Q: What does HSE give for beryllium at the aluminum position complexed with hafnium at the aluminum position (Be_Al–Hf_Al) in AlN (charge -1, spin 1/2, about C1 symmetry, nucleus: Al with 4 N at 1.88 to 1.92 Å, 3.0 Å from the atom with the most spin)?
A: The quadrupole coupling constant CQ(²⁷Al) is -1.94 MHz, the electric field gradient asymmetry parameter is 0.29, the site spin magnetisation (Voronoi-cell integration) is 0.101 electrons, the PAW-sphere s spin population of the atom is 0.001 electrons, the PAW-sphere p spin population of the atom is 0.011 electrons and the d-orbital spin population in the atom's PAW sphere is 0.011 electrons.

Task: estimate the PBEsol on HSE06 geometries result for an interstitial silver atom (Ag_i) in alpha-Al2O3 (charge +2, spin 1/2, about Ci symmetry, nucleus: Al with 6 O at 1.82 to 1.99 Å, 3.71 Å from the atom with the most spin, mean of 2 alike).
Answer: quadrupole coupling constant CQ(²⁷Al) -2.88 MHz and site spin magnetisation (Voronoi-cell integration) 0.003 electrons